DFT results

Formula; Symmetry; System; Theory; Remark; Cleavage energy E_cl [J/m2]
Sb2 Se2 Te1; R3m; 2D form, layer count 3; PBE+D2; doubtful: it includes the strain energy of another functional's geometry; 0.4
Bi1 Sb3 Te6; Cm; 2D form, 1 ML; PBE+D3(BJ); -; 0.5
SnGe3Se4; P21/m; sheet, 1 layer; rev-vdW-DF2; -; 0.4
Ga2TeSe; Cm; sheet, 1 layer; PBE+D3(BJ); -; 0.3